First-principles data

α-AlF3, Si incorporated on the Al sublattice (SiAl) by G0W0 from r2SCAN + r2SCAN relaxation energies (remark: the host's gap may be too narrow; not converged with the cell's size; not checked against measurements) => charge-state transition level (+/-) referenced to the VBM 10.91 eV